formula & system & functional & remark & average ΔE of reaction per molecule [eV] \\
\hline
amorphous HfO$_{2}$ surface with an OH density of 6.7 nm⁻² & full inhibitor layer of (3-aminopropyl)triethoxysilane (bound by APTES + H* → SiC7H18NO2* + C2H6O), 1.19 nm² surface unit cell, packing density 1.7 molecules/nm² & HSE06-D3(BJ)//r2SCAN+rVV10 & r2SCAN+rVV10 missed its lab check on layers' densities and losses; one patch of a glass that a learned potential made & -1.69 \\